Simulation summary

Compound	Space group	Case	Functional	Remark	Result	experimental value
BaCu₆O₄	#52	-	r2SCAN+U	-	bulk elastic modulus 66 GPa	-
zinc-blende AlP	#216	-	a photodiode's simulation (drift-diffusion, with HSE06's gap and AMSET on r2SCAN's bands)	-	QE at 470 nm 0.00 %	-
Be₂SiTe₄	#121	-	HSE	-	computed bandgap energy 1.08 eV	-
L10 CoNi (201)	#123	-	r²SCAN	-	WF 4.65 eV	-
BiSnTe	#164	-	r2SCAN with spin-orbit coupling	-	signed inversion gap at the r2SCAN level (positive if normal, negative if inverted) 0.57 eV	-
CdBe₃Se₄	#31	-	HSE	-	computed minimum vertical gap between the valence and conduction bands 3.56 eV; computed band gap with SOC 3.47 eV; ρ 4.84 g/cm3; formation energy with respect to competing phases 47 meV atom⁻¹	-
Ca₂MgN₂	#14	-	r²SCAN	-	net magnetization 0.00 Bohr magnetons per atom	-
4H-GaAs (112̄0)	-	-	r2SCAN+rVV10	-	γ_surf 0.80 J m-2	GaAs (zinc-blende, F-43m): surface energy = 0.86 J/m² ((110) face)
Cs₂Au₂Cd	#71	-	r2SCAN+rVV10	-	average volume per atom 32.8 Å3/atom	-
LuAgMg₂S₄	#65	-	r²SCAN	-	bulk elastic modulus 78 GPa	-
pyrochlore Dy₂Ti₂O₇	-	-	r²SCAN	4f levels left out	computed bandgap energy 3.28 eV	-
TaNbWMo	#216	spin-orbit: if heavy	the bands' velocities (r2SCAN, with PBEsol's spin-orbit correction)	-	plasma frequency (r2SCAN, with any SOC correction) 7.80 eV	-
PbPtSe₃	#148	-	strained cells' stresses (r2SCAN+rVV10)	-	longitudinal modulus M passed to AMSET 74 GPa	-
Ag2HgGeSe3S	Cm	(110) surface	r2SCAN+rVV10	-	γ_surf 0.40 J m-2	-
Al₄Rh₂O₉	#165	-	HSE	-	formation enthalpy -2.37 eV per atom	-
Cs₂MgGeTe₄ (001)	#15	-	r2SCAN+rVV10	-	valence band maximum below the vacuum level 4.23 eV	-
Pb3AuSbS5	Cm	-	HSE	-	computed bandgap energy 0.98 eV	-
Ir₂Al₃	#71	-	r²SCAN	-	vF (rms) 7.13 10⁵ m/s	-
K2Ag2US4	C2/m	-	r²SCAN	-	computed EP at the smallest direct gap 0.00 eV	-
NbTeI	#160	-	r2SCAN+rVV10	-	average volume per atom 29.1 Å3/atom	-
LaAuSn	#216	-	r²SCAN	-	formation enthalpy -0.95 eV per atom	-
K₂Sb	#166	no spin	r²SCAN	-	ρ 2.73 g/cm3; cohesive energy (E_coh) 1.97 eV per atom	-
kagome FeSn	P6/mmm	-	r²SCAN	-	ρ 7.89 g/cm3; formation energy with respect to competing phases 69 meV atom⁻¹; cohesive energy (E_coh) 3.89 eV per atom; density of states at the Fermi level 0.45 per eV per atom	-
W₇N	#12	-	r²SCAN	-	net magnetization 0.00 Bohr magnetons per atom	-